Calculated properties

fcc Ir(110) with 15.1 O atoms per nm², deposited at random and annealed, mean of 2 samples, 125 Å² surface cell by LAK + Boltzmann transport (remark: the same calculation in r2SCAN missed its lab check) -> complement of the specularity parameter, 1 - p (0 for specular scattering) 0.931, (ρ_film − ρ0)·t/2 for a thick film with two identical surfaces, averaged over current directions 6.60 μΩ cm nm, dρ/d(1/t) per surface in the thick-film limit, J ∥ [1-10] 5.19 μΩ cm nm, dρ/d(1/t) per surface in the thick-film limit, J ∥ [001] 8.01 μΩ cm nm